How well do first-principles methods describe Er2SiO4Se (Pbcm)?

Density. In the lab it is 7.562 g/cm³ (X-ray density). Calculations give 7.7 g/cm³ with r2SCAN.